Computed values

Formula	System	Theory	Result
bare TiN(100)	etch step *NH + HCl(g) → Cl (on 1 Ti) + *NH-H (HCl splitting its H-Cl bond; once the site has reacted with 1 HCl), 1.16 nm² cell	r²SCAN+rVV10	QTAIM charge of the reacting Ti atom in the transition state 1.85 e; QTAIM charge of the reacting N atom in the transition state -1.68 e; QTAIM charge of the reacting Cl atom in the transition state -0.52 e; QTAIM charge of the reacting H atom in the transition state 0.37 e
bare tetragonal SrTiO3(001), TiO2-ended	etch step Cl2(g) → Cl (on 1 O and 1 Ti) + Cl (on 1 Ti) (Cl2 breaking its Cl-Cl bond), 1.21 nm² cell	r²SCAN+rVV10	QTAIM charge of the reacting Ti atom in the transition state 2.30 e; QTAIM charge of the reacting O atom in the transition state -1.23 e